First-principles data

HSE06 on r2SCAN geometries gives an In atom (bonded to 6 O at 2.05 to 2.50 Å) in amorphous InGaZnO4 of low density (5.24 g/cm³) (defect-free, quenched sample 8) (remark: such values missed their lab check, which had only other elements; a learned potential made the glass) a quadrupole coupling C_Q of ¹¹⁵In of 335 MHz.